DFT results

Task: estimate the MACE-MPA-0 (machine-learned potential) result for monoclinic Ba<sub>2</sub>LaTaO<sub>6</sub> (P2<sub>1</sub>/c).
Answer: volume 17 Å³/atom